{"formula": "a free-standing (101) film of 8 cation layers cut from polar orthorhombic (Pca21) HfO2", "case": "polar axis c, at -1.5% biaxial strain, bare", "xc": "PBEsol on r2SCAN+rVV10 geometries", "remark": "not checked against measurements", "bulk energy change from the unstrained monoclinic (P21/c) phase to the parent crystal at the slab's strain [meV per cation]": 79.7}
{"formula": "sandwich of non-crystalline SiO2 between molybdenum (110) slabs enriched in oxygen by 1.8 atoms per nm²", "case": "added B atom (bonded to 2 O at 1.39 to 1.40 Å and 3 Mo at 2.27 to 2.67 Å; 1.7 Å into the amorphous SiO2 from the electrode's outer plane) at interstitial B (1.7 Å into the amorphous SiO2 from the electrode's outer plane) in a stack", "xc": "r2SCAN ΔSCF", "remark": "atoms' shifts narrowly missed their lab check; one small model of the interface; the stack has a lower, rebuilt form; includes a wider rearrangement of the stack; the oxide's binding energies are probably too high", "B 1s CEBE (zero at EF, scale calibrated to one measured line) [eV]": 190.66}
{"formula": "the aqueous cleavage of the Ge-Ge bond of GeH2(GeH3)-GeH3 (a cluster model of germanium) by F⁻", "case": "1 further explicit water, etchant at 1 mol/L, direct path with no adduct", "xc": "LC-ωPBE-D3(BJ)/SMD//B3LYP-D4", "remark": "this method missed its lab check; the change with temperature is unreliable; with so few waters the barrier may be far off; ωB97M-V's barriers for Ge and SiGe are far above those from measured etch rates", "common logarithm of the transition-state theory (TST) rate per bond per second in 1 molar etchant at 80 °C": -8.6}
{"formula": "amorphous phase of In-Ga-Zn-O with 4:1:1 cation stoichiometry", "case": "O atom (bonded to 4 In; 3.87 Å from the defect) at interstitial H (charge -1; as a hydroxyl; nearest metals In at 2.6 Å, In at 2.7 Å, In at 2.7 Å, In at 2.7 Å and In at 2.7 Å)", "xc": "HSE06 on r2SCAN geometries", "remark": "such values missed their lab check; a learned potential made the glass; the structure isn't a minimum in HSE06; it may ionize in a larger cell; metals trap two of the electrons, and in HSE06 such forms are almost never as stable as charge +1", "¹⁷O quadrupolar coupling constant C_Q [MHz]": -3.50}
{"formula": "beta-Si3N4", "case": "Ge_{Si}–C_{Si} pair, charge -1, spin 1/2, about C1 symmetry, nucleus: Ge with 4 N at 1.81 to 1.88 Å, part of the defect, 3.02 Å from the atom with the most spin", "xc": "DFT-HSE06", "remark": "the isotropic part lacks core polarization", "⁷³Ge A-tensor principal component with the smallest absolute value [MHz]": -74.5, "⁷³Ge principal hyperfine coupling constant of intermediate magnitude [MHz]": -74.6, "largest-magnitude principal value of the ⁷³Ge hyperfine tensor [MHz]": -81.9}
{"formula": "rhombohedral BaTiO3", "sg": "R3m", "case": "S on O's site", "xc": "DD-RSH-CAM", "remark": "a further charge may be stable", "highest stable charge q [e]": 4, "lowest thermodynamically stable charge state [e]": 0.00}
{"formula": "amorphous Ga-Zn-O with Ga:Zn = 5:1", "case": "Ga atom (bonded to 4 O; 2.94 Å from the defect) at interstitial H (charge -1; as H on metal; nearest metals Ga at 1.5 Å, Zn at 2.1 Å, Ga at 2.5 Å, Ga at 2.8 Å and Ga at 2.9 Å)", "xc": "DFT-r2SCAN", "remark": "not checked against measurements; a learned potential made the glass; usually not the lowest form at this charge; without the cell's charged background, about 0.2 eV higher per unit of positive charge; with the core hole its sign may differ", "initial-state Ga 1s core-level shift (CLS) from the mean Ga binding energy in the defect-free film [eV]": -0.21, "initial-state Ga 1s core-level binding energy shift relative to the same atom in the defect-free structure [eV]": 0.11}
{"formula": "MoO2Cl2 at Si-terminated MoSi2(112) (tetragonal polymorph) precovered by 4.0 N(CH3)2 per nm²", "case": "1.24 nm² cell", "xc": "RPBE//rev-vdW-DF2", "remark": "the same calculation in rev-vdW-DF2 missed its lab check on clean surfaces; the surface itself rearranges; it may split as it lands", "E_ads (negative if bound) [eV]": -0.11}